Task: estimate the r2SCAN+D3(BJ) result for Hf3PtS4Te4 (P2/m) (+3% biaxial strain in the (100) plane).
Answer: density of states within about 0.4 eV of the Fermi level 0.240 states/eV per atom, energy relative to the unstrained cell 16.04 meV/atom and mean in-plane stress, positive in tension 3.028 GPa

Task: estimate the GGA-PBEsol result for C4 Sn3 (C2/m, No. 12).
Answer: density of states within about 0.4 eV of the Fermi level 0.089 states/eV per atom